Calculated properties

gaseous BrF, name: bromine monofluoride by G0W0@ωB97X-D3(BJ)//ωB97X-D3(BJ) (remark: not checked against measurements) => binding energy of occupied level 4 (counted from the highest, with levels of like energy grouped) 25.6 eV, binding energy of occupied level 5 (counted from the highest, with levels of like energy grouped) 37.5 eV